Calculated properties

trigonal TiMoGeC₃ (space group P3m1), lattice fixed to that of TiMoSiC₃ by GGA-PBEsol (remark: without LO-TO splitting) => highest Γ-point phonon frequency 834 1/cm
orthorhombic NiAl (nickel monoaluminide) (space group Pmmn) by GGA-PBEsol (remark: without LO-TO splitting) => highest Γ-point phonon frequency 390 1/cm
tetragonal Au₃Zn (space group P4/mmm) by LDA (remark: without LO-TO splitting) => highest Γ-point phonon frequency 210 1/cm
tetragonal BeHgGeS₄ (space group I4̄), lattice fixed to that of BeHgGeSe₄ by HSE (remark: without LO-TO splitting) => highest Γ-point phonon frequency 455 1/cm